Q: What does HSE give for Ga2In2BNP4 (space group Cm, no. 8)?
A: The mean distance from Ga to its nearest neighbour is 2.210 Å and the mean distance from In to its nearest neighbour is 2.371 Å.

Task: estimate the HSE result for In3GaBNP4 (space group Cm).
Answer: mean distance from Ga to its nearest neighbour 2.040 Å and mean distance from In to its nearest neighbour 2.407 Å

Q: What does r²SCAN give for Ga4NAs3 (space group Cm, no. 8)?
A: The mean distance from Ga to its nearest neighbour is 2.127 Å.